Simulation summary

Compound  Space group  System  Theory  Remark  ΔE$_f$ [eV]
PtPd$_3$Ga$_4$  R3, #146  neutral platinum-site vacancy, 32-atom supercell, elemental reference states  PBEsol  -  1.82
K$_2$NaInI$_4$  P2/m, #10  neutral iodine on the indium site, 32-atom supercell, elemental reference states  HSE06  -  1.36
Pb$_7$SeTe$_6$  I4/mmm, #139  neutral lead on the tellurium site (site 2 of 3), 28-atom supercell, elemental reference states  MACE-MPA-0 (machine-learned potential)  -  1.59
Sc$_6$ZnBi$_2$  P-62m, #189  neutral hydrogen interstitial, 27-atom supercell, elemental reference states  r2SCAN+SOC  -  -1.02
Mg2PdBi  P4/mmm  neutral Pd-on-Mg antisite, 32-atom cell, from the pure elements  r2SCAN+SOC  doubtful: it includes the strain energy of another functional's geometry  0.24
Nb$_5$Ru$_3$  P4/mmm, #123  neutral niobium on the ruthenium site (site 2 of 2), 32-atom simulation cell, Ru-rich chemical potentials  PBEsol  -  -0.38
NaLaTi$_2$O$_6$  R3, #146  neutral titanium-site vacancy (site 1 of 2), 40-atom supercell, elemental reference states  LDA  doubtful: it includes the strain energy of another functional's geometry  15.97
HfTiSi  P31m  neutral Si vacancy (next to 6 Hf and 3 Ti), 27-atom cell, from the pure elements  SCAN+rVV10  doubtful: it includes the strain energy of another functional's geometry  4.28
Mg$_2$LaNi$_9$  R-3m, #166  neutral nickel-site vacancy (site 2 of 3), 36-atom supercell, elemental reference states  LDA  doubtful: it includes the strain energy of another functional's geometry  0.77
ZrSi2C3  Pmm2  neutral C vacancy (site 4 of 4), 48-atom cell, from the pure elements  HSE06  doubtful: it includes the strain energy of another functional's geometry  3.63
pyrite-type PtP$_2$  Pa-3, #205  neutral hydrogen interstitial, 24-atom simulation cell, P-rich chemical potentials  PET-OMat-S+D3(BJ) (machine-learned potential)  -  1.46
TaPd5Al  P4/mmm  neutral Al vacancy, 28-atom cell, from the pure elements  PBEsol  -  2.56